DFT results

Compound & Space group & Theory & Vibrational free energy at 50 K [meV atom⁻¹] & Vibrational free energy at 100 K [meV atom⁻¹] & Vibrational free energy at 200 K [meV atom⁻¹] & Vibrational free energy at 298 K [meV atom⁻¹] & Vibrational free energy at 600 K [meV atom⁻¹] & Vibrational free energy at 1000 K [meV atom⁻¹] \\
\hline
LiO3 & Imm2 & DFT-r2SCAN & 73 & 72 & 62 & 45 & -43 & -214 \\
CsAuTe & Pmma & r2SCAN+rVV10 & 10 & -2 & -42 & -94 & -298 & -629 \\
rhombohedral CaUO4 & - & DFT-r2SCAN & 63 & 61 & 53 & 36 & -51 & -222 \\
Cu2FeSnS4 & I-42m & DFT-r2SCAN & 36 & 33 & 15 & -13 & -140 & -367 \\
LaCoGe & P4/nmm & DFT-r2SCAN & 26 & 22 & 1 & -32 & -175 & -424 \\
α-Cu(NO3)2 & - & DFT-r2SCAN & 103 & 101 & 90 & 73 & -9 & -167 \\
CuAu-I-type MnPd & - & DFT-r2SCAN & 30 & 27 & 9 & -20 & -152 & -387 \\
Fe5Ni4 & I4/mmm & DFT-r2SCAN & 38 & 36 & 22 & -2 & -118 & -331 \\
montroydite (HgO) & Pnma, #62 & r2SCAN+rVV10 & 42 & 36 & 14 & -18 & -154 & -393 \\
Co2C & Pnnm, #58 & DFT-r2SCAN & 65 & 64 & 55 & 39 & -48 & -218 \\
rock-salt PbTe & Fm-3m, #225 & r2SCAN+rVV10 & 10 & -1 & -40 & -91 & -293 & -621 \\
LiErGe & P-62m & DFT-r2SCAN & 37 & 34 & 16 & -12 & -139 & -365 \\